Simulation summary

CCH$_{2}$CHCCCHCHC(a) → CH$_{2}$CHCCCHCHC(a) + C(a) on the iridium (100) surface | rev-vdW-DF2 (remark: this method missed its lab check) | activation energy from the adsorbed reactant: 1.63 eV